hexagonal Ta-Cu-Ga compound Ta2CuGa3 (20-21) surface [P6_3/mmc, #194]
functional: PBEsol
surface energy σ: 1.86 J m⁻²

trigonal yttrium bismuth scandium nitride Y8BiSc18N27 [P-3m1, #164]
functional: r2SCANh
heat of formation: -1.96 eV per atom

monoclinic bismuth scandium selenide BiScSe3 [P2_1/m, #11]
functional: r2SCAN+rVV10
volume: 27.4 Å^3/atom

chalcopyrite lithium gallium ditelluride
functional: r2SCAN+rVV10
calculated E_gap: 2.02 eV
experimental value: band gap 2.31 eV (chalcopyrite)

tetragonal magnesium gallium aluminum oxide MgGaAlO4 [P4_122, #91]
functional: r2SCAN
volumetric mass density: 4.56 g cm⁻³
energy relative to competing phases: -17 meV per atom
E_coh per atom: 5.62 eV per atom

tetragonal Sc4GeS3 [I4/mmm, #139]
functional: r2SCAN+rVV10
heat of formation: -1.89 eV per atom

monoclinic tin iridium selenide SnIrSe [P2_1/c, #14]
functional: r2SCAN
volume: 20.4 Å^3/atom

tetragonal lead hafnium oxide PbHfO4 [I4_1/a, #88]
functional: r2SCAN+rVV10
net spin moment: 0.00 μB per atom

tetragonal gadolinium indium silicide Gd3InSi [I4/mcm, #140]
functional: r2SCAN
net spin moment: 0.00 μB per atom

tetragonal platinum vanadium oxide PtVO4 (100) surface [I4_1md, #109]
functional: r2SCAN+U+rVV10
IP: 6.59 eV

tetragonal zirconium nickel antimonide ZrNi15Sb4 [P4/mmm, #123]
functional: r2SCAN
bulk modulus: 184 GPa

monoclinic CdCu2GeSe3S [Cm, #8]
functional: r2SCAN+rVV10
net spin moment: 0.00 μB per atom

RbCdGeAs2 [P-1]
functional: an optimally tuned hybrid (PBE-based, with a spin-orbit correction)
calculated lowest direct band gap minus fundamental band gap from the optimally tuned hybrid: 0.09 eV

rhombohedral magnesium cobalt oxide Mg2Co3O8 [R-3m, #166]
functional: r2SCAN
bulk modulus: 168 GPa

rhombohedral La-Al compound La2Al17 (0001) surface [R-3m, #166]
functional: r2SCAN
surface energy σ: 0.89 J m⁻²

α-Zr5Si4, Ta as a dilute alloying solute
functional: PBEsol
enthalpy of solution of Ta substituting for Zr: -0.54 eV
E_sol(Ta_Zr) at the solubility limit: -0.12 eV
volume change per Ta atom substituting for Zr: -6.0 Å3

BaMg5Ag2 [Immm]
functional: r2SCAN
volumetric mass density: 3.83 g cm⁻³
energy relative to competing phases: 25 meV per atom
density of states at the Fermi level: 0.62 per eV per atom

HfTi3Sb2 [I4mm]
functional: r2SCAN, with faces that a learned potential relaxed and DFT didn't
energy of formation of a 5 nm nanocrystal based on surface slabs optimised with an ML potential instead of DFT: -0.296 eV per atom

Mn3N [P6322], (20-21) surface
functional: r2SCAN
surface energy σ: 1.63 J m⁻²

monoclinic calcium lanthanum platinum oxide CaLa2PtO6 [P2_1/c, #14]
functional: r2SCAN+rVV10
net spin moment: 0.00 μB per atom

RhSe2Cl7 [P21/c]
functional: r2SCAN+rVV10
heat of formation: -0.63 eV per atom

CoPdSi [P4/nmm]
functional: revTPSS
heat of formation: -0.59 eV per atom

Hf2Sn2C [P-3m1], (0001) surface
functional: r2SCAN
molecular H2O adsorption energy (DFT, r2SCAN): -0.10 eV

WGe2 [Pnma], (001) surface
functional: RPBE
work function Φ: 4.47 eV